{"formula": "Sn2GeSiO8", "sg": "Cmmm", "case": "uniaxial [010] strain of -2%", "xc": "rigid-ion Morse (force field)", "strain energy [meV/atom]": 6.486, "axial stress under uniaxial loading (tensile positive) [GPa]": -10.36}